DFT results

| Compound | Symmetry | Case | Method | Result |
|---|---|---|---|---|
| SnCdTe2 | R-3m | - | rSCAN | density of states within about 0.2 eV of the Fermi level 0.215 states/eV per atom; mean Fermi velocity 5.613 10⁵ m/s |
| rutile-type RuO2 | - | biaxially strained by +1.5% in the (110) plane | r²SCAN | density of states within about 0.2 eV of the Fermi level 0.516 states/eV per atom; energy relative to the unstrained cell 9.806 meV/atom; mean in-plane stress, positive in tension 9.763 GPa |
| AlCuAg2 | P4mm | - | LDA | density of states within about 0.2 eV of the Fermi level 0.254 states/eV per atom; mean Fermi velocity 9.507 10⁵ m/s |
| Zr2InN | P63/mmc | - | LDA | density of states within about 0.2 eV of the Fermi level 0.414 states/eV per atom |
| W3S2Se4 | P3m1 | in the Pt3S2Se4 lattice | revTPSS | density of states within about 0.2 eV of the Fermi level 0.554 states/eV per atom |
| InZrTi | I4mm | - | r²SCAN | density of states within about 0.2 eV of the Fermi level 0.614 states/eV per atom; mean Fermi velocity 3.499 10⁵ m/s; Drude plasma energy (mean over directions) 3.409 eV; Drude plasma energy (in the basal plane) 4.048 eV; Drude plasma energy (along c) 1.446 eV; resistivity times mean free path, ρλ (mean over directions) 17.23 10⁻¹⁶ Ω m² |
| VN | P-62m | - | LDA | density of states within about 0.2 eV of the Fermi level 0.317 states/eV per atom |
| InMgZr2 | Cmmm | - | HSE | density of states within about 0.2 eV of the Fermi level 0.566 states/eV per atom; mean Fermi velocity 4.331 10⁵ m/s |
| Zn4S2SeTe | P4mm | - | AM05 | density of states within about 0.2 eV of the Fermi level 0.111 states/eV per atom |
| Au7Ni | Fm-3m | - | HSE | density of states within about 0.2 eV of the Fermi level 0.270 states/eV per atom |
| Hf2GeN | P63/mmc | - | HSE | density of states within about 0.2 eV of the Fermi level 0.295 states/eV per atom; shear modulus (Hill average) 94.83 GPa; Young's modulus (Hill average) 242.4 GPa; elastic constant C11 268.3 GPa; elastic constant C12 120.1 GPa; elastic constant C13 140.4 GPa |
| MoTaSi | P-62m | - | HSE | density of states within about 0.2 eV of the Fermi level 0.245 states/eV per atom; shear modulus (Hill average) 140.0 GPa; Young's modulus (Hill average) 354.5 GPa; elastic constant C11 436.3 GPa; elastic constant C12 170.4 GPa; elastic constant C13 167.9 GPa |
| Ti2S | P63/mmc | - | LDA | density of states within about 0.2 eV of the Fermi level 0.677 states/eV per atom |
| LiZrSe2 | P-3m1 | -1.5% uniaxial strain along [0001] | WC | density of states within about 0.2 eV of the Fermi level 0.420 states/eV per atom; mean Fermi velocity 5.039 10⁵ m/s |
| TaAgNiCu | I-4m2 | - | r²SCAN | density of states within about 0.2 eV of the Fermi level 0.922 states/eV per atom; mean Fermi velocity 2.062 10⁵ m/s; Drude plasma energy (mean over directions) 3.146 eV; Drude plasma energy (in the basal plane) 3.395 eV; Drude plasma energy (along c) 2.575 eV; resistivity times mean free path, ρλ (mean over directions) 14.33 10⁻¹⁶ Ω m² |
| TiV2CN2 | P-3m1 | - | r²SCAN | density of states within about 0.2 eV of the Fermi level 0.611 states/eV per atom; Drude plasma energy (mean over directions) 5.738 eV; Drude plasma energy (in the basal plane) 5.776 eV; Drude plasma energy (along c) 5.661 eV; resistivity times mean free path, ρλ (mean over directions) 6.755 10⁻¹⁶ Ω m²; resistivity times mean free path, ρλ (in the basal plane) 6.642 10⁻¹⁶ Ω m² |
| CoRuTa | P63/mmc | uniaxial strain ε = +3% along [0001] | LDA | density of states within about 0.2 eV of the Fermi level 0.666 states/eV per atom; energy relative to the unstrained cell 13.94 meV/atom; uniaxial stress, positive in tension 11.12 GPa |
| WAl | P4/mmm | on the lattice of TiAl | HSE | density of states within about 0.2 eV of the Fermi level 0.595 states/eV per atom; mean Fermi velocity 7.157 10⁵ m/s |
| FeCr3Mo2 | R-3m | uniaxial strain ε = -3% along [11-20] | GGA-PBEsol | density of states within about 0.2 eV of the Fermi level 1.391 states/eV per atom; energy relative to the unstrained cell 10.19 meV/atom; uniaxial stress, positive in tension -9.010 GPa |
| PtRuW2 | P4/mmm | - | HSE | density of states within about 0.2 eV of the Fermi level 0.350 states/eV per atom; mean Fermi velocity 8.409 10⁵ m/s |
| CaFe2Al3 | P4/mmm | - | MS2 | density of states within about 0.2 eV of the Fermi level 0.467 states/eV per atom; spin polarisation near the Fermi level -10.02 %; largest spin moment on one atom 2.132 μB |
| MnCuAgSiTe4 | I-4 | - | GGA-PBEsol | density of states within about 0.2 eV of the Fermi level 0.132 states/eV per atom; spin polarisation near the Fermi level -6.26 %; largest spin moment on one atom 4.199 μB |
| Rh6Sc2B | Fm-3m | - | GGA-PBEsol | density of states within about 0.2 eV of the Fermi level 0.605 states/eV per atom; shear modulus (Hill average) 103.5 GPa; Young's modulus (Hill average) 268.5 GPa; elastic constant C11 339.9 GPa; elastic constant C12 161.0 GPa; elastic constant C44 114.1 GPa |
| PtAuScMg | P4mm | in the MgScIrPt lattice | HSE | density of states within about 0.2 eV of the Fermi level 0.324 states/eV per atom; mean Fermi velocity 8.768 10⁵ m/s |